Simulation summary

Formula	Symmetry	System	Theory	Remark	Density of states within about 0.2 eV of the Fermi level [states/eV per atom]
Sn8AuNi	C222	(010) slab, 17.5 Å film	DFT-r2SCAN	doubtful	0.410
Al2CuNi	Cm	(010) slab, 5.8 Å film	BLYP	-	0.475
Cu3PdAs2	P-4m2	(001) slab, 17.7 Å film	PW91	-	0.425
Al6NiRu	P-6m2	-	DFT-PBE	-	0.344